DFT results

rev-vdW-DF2 run on solid Fe(C9H10BN6)2 (C9H10BN6 has SMILES c1cnn([BH-](n2cccn2)n2cccn2)c1), 4 formula units per primitive cell of the P42/ncm molecular crystal finished: mean Fe–N bond distance = 1.942 angstrom, shortest intermolecular C···H distance = 2.66 angstrom, shortest intermolecular B···H distance = 2.87 angstrom, shortest intermolecular H···H distance = 2.16 angstrom